First-principles data

## pair of bare Cu(111) and, as its reference, amorphous HfO2 with 6.7 OH/nm², initial uptake of bis(cyclopentadienyl)dimethylhafnium with no inhibitor, P_prec = 10 Pa
transition-state theory on rev-vdW-DF2//r²SCAN+rVV10 (no better than guessing on published processes) results
remark: this method missed its lab check on sticking probabilities; first steps on ideal surfaces, not a film's selectivity; one patch of a glass that a learned potential made; the limits are for a further step that takes 1 s or no time; this approach missed its lab check on selectivity; uptake on Cu(111) may be too high
lower bound on the orders of magnitude by which uptake is faster on Cu(111) than on HfO2 at 150 °C: -9.2
lower bound on the orders of magnitude by which uptake is faster on Cu(111) than on HfO2 at 250 °C: -7.5
lower bound on the orders of magnitude by which uptake is faster on Cu(111) than on HfO2 at 350 °C: -6.2
upper limit of log10 of the uptake rate on Cu(111) over that on HfO2 at 150 °C: -3.5
upper limit of log10 of the uptake rate on Cu(111) over that on HfO2 at 250 °C: -2.7
upper limit of log10 of the uptake rate on Cu(111) over that on HfO2 at 350 °C: -2.1